Simulation summary

harmonic transition-state theory on optB88-vdW//rev-vdW-DF2 predicts that the reaction Rh(hfac)(CO)2* + O* → Rh(hfac)(CO)* + CO2* on Rh(211) (hfac: hexafluoroacetylacetonate) (remark: the same calculation in rev-vdW-DF2 missed its lab check on barriers; the saddle is only one stage's, and another may be higher; DFT didn't follow the whole path) has a log10 of the forward rate constant in s⁻¹ (200 °C, per site at unit coverages) of -3.3, a log10 of the forward rate constant in s⁻¹ (300 °C, per site at unit coverages) of -0.6, a log10 of the forward rate constant in s⁻¹ (400 °C, per site at unit coverages) of 1.3 and a log10 of the backward rate constant in s⁻¹ (300 °C, per site at unit coverages) of 2.4.
ωB97M-V without VV10//ωB97X-D3(BJ) predicts that gaseous SnClBr3 (name: tribromochlorotin) (remark: not checked against measurements) has a mean static electronic polarizability of 17.5 Å³.